Simulation summary

DFT (r2SCAN) run on tetragonal iron niobium oxide (FeNb2O3) (P4/mmm) finished: K0 = 237 GPa
r2SCAN+U run on monoclinic iron oxide (FeO) (C2/c) finished: K0 = 162 GPa [measured: FeO (cubic wustite, Fm-3m): bulk modulus 155 GPa (single crystal, 298 K, adiabatic, nonstoichiometric Fe_xO, ultrasonic)]
DFT (r2SCAN) run on tetragonal CrCo7Ga16 intermetallic (P4/mmm) finished: K0 = 117 GPa
DFT (r2SCAN) run on monoclinic yttrium manganese nickel silicide (Y2MnNiSi2) (P2_1/m) finished: K0 = 97 GPa
DFT (r2SCAN) run on tetragonal Mn2PdGa intermetallic (I4/mmm) finished: K0 = 108 GPa
DFT (r2SCAN) run on Rb2Ti2C9S4 (P-3m1) finished: K0 = 64 GPa
r2SCAN+U run on tetragonal lithium cobalt oxide (Li2CoO2) (P4_2/nmc) finished: K0 = 97 GPa
r2SCAN+U run on strontium hexaferrite (Fe12SrO19) finished: K0 = 183 GPa
r2SCAN+U run on YTiF6 (P-1) finished: K0 = 7 GPa
DFT (r2SCAN) run on LaY2H6 (P4/mmm) finished: K0 = 77 GPa
r2SCAN+rVV10 run on TiMoCo2Ge2 (Pmn21) finished: K0 = 192 GPa
r2SCAN+rVV10 run on tetragonal thallium gallium selenide (TlGaSe2) (I-4m2) finished: K0 = 46 GPa